Computed values

Within r2SCAN+rVV10, the reaction P(SiH3)3(g) + Cl* → P(SiH3)2* + SiH3Cl(g) (exchange with a surface group; the two bonds swap partners) at a surface Si atom on chlorine-passivated silicon (110) surface (surface supercell of 1.25 nm²) (remark: not checked against measurements; includes the strain of a crowded layer; the saddle may be that of another motion) is found to have an activation barrier (from the adsorbed state) of 3.54 eV, a transition-state energy (relative to the separated reactants) of 3.17 eV, a reverse barrier (from the adsorbed products) of 2.84 eV and an overall barrier (largest rise from any state to a later one, desorption included) of 3.54 eV.
The reaction O-H* + SiMe3(NMe2) → O-SiMe3* + HNMe2 (first ligand exchange) on dried amorphous SiO2, with strained, exposed Si and 1.4 free OH per nm² (surface supercell of 1.45 nm²) was studied in ωB97M-V//r2SCAN+rVV10 (remark: r2SCAN+rVV10 missed its lab check on barriers; a more strongly bound state lies off this path; one patch of a glass that a learned potential made), where its activation barrier (from the adsorbed state) equals 0.51 eV and its overall barrier (largest rise from any state to a later one, desorption included) equals 0.52 eV.